Simulation summary

* Al₂InPAs₂ [P3m1]: r2SCAN0 calculated minimum vertical band gap 2.660 eV